First-principles data

a Si dangling bond (backed by two C and one O) near the interface of SiO2 on 3C-SiC(001), 0.7 Å into the 3C-SiC from interface 1; TASK (remark: one site in one model; the same calculation in HSE06 failed its lab check); transition level above valence band of 3C-SiC (+1/0): 1.19 eV